Computed values

## Hf/N-terminated HfN(100) with adsorbed CO2
detailed balance with unit sticking on r2SCAN+rVV10//rev-vdW-DF2 results
remark: the same calculation in rev-vdW-DF2 missed its lab check on binding energies; the program warned about an electronic state
log10(k_des/s⁻¹) at 200 °C: -6.4
log10(k_des/s⁻¹) at 300 °C: -2.5
log10(k_des/s⁻¹) at 400 °C: 0.2

## parallel bilayer of HfS2 on ZrS2 midway between AbC AbC and AbC BcA stacking, sites labeled bottom to top, uppercase for anions and lowercase for cations, strained to the same lattice parameter
HSE06-D3(BJ) on r2SCAN+rVV10 geometries results
remark: not checked against measurements
electrostatic potential difference (vacuum above minus vacuum below): 15.1 mV

## amorphous HfO2 with 6.7 OH/nm², inhibitor layer of benzotriazole (bound by benzotriazole + OH* → C6H4N3* + H2O), in-plane cell area 1.19 nm²
ωB97M-V//r2SCAN+rVV10 results
remark: r2SCAN+rVV10 missed its lab check on layers' densities and losses; one patch of a glass that a learned potential made
saturation density of molecules, until sites are exhausted or further molecules bind over 0.5 eV more weakly than the first: 4.2 molecules per nm²

## gaseous AuCl⁺, doublet, cation of: gold monochloride
ωB97X-D3(BJ) results
charge on the Au atom from Hirshfeld population analysis (HPA): 0.72 e
charge on the Cl atom from Hirshfeld population analysis (HPA): 0.28 e
Hirshfeld spin on Au: 0.18
Hirshfeld spin on Cl: 0.82